r²SCAN+rVV10 predicts that the neutral Va_Ge defect in GeIn4Sb2Te (space group I-42m) (Ge-rich conditions) has an unrelaxed defect formation energy of 2.34 eV and a variation of the total magnetic moment of 0.0 μB. r²SCAN gives the (103) face of Al4FeGe2Y2 (space group I4/mmm) (outermost layer Y, subsurface Al) an outward relaxation of surface Y atoms relative to the slab center of -0.26 Å. r²SCAN predicts that the (101) face of Hg-1212 (Ba2CaCu2HgO6) (outermost layer CuO, subsurface Ba) has a local magnetic moment of the topmost Cu atoms of 0.46 μB. r²SCAN predicts that the (10-10) face of Mn3P4Ru3Zn (space group P-6m2) (outermost layer Zn, subsurface 2 Ru) has a vacuum work function of 4.66 eV.